Simulation summary

Task: estimate the MACE-MPA-0 (machine-learned potential) result for Al3GaP2As2 (Pm).
Answer: mixing enthalpy with respect to Pmc21 Al2PAs and Pmc21 Ga2PAs 2.494 meV per atom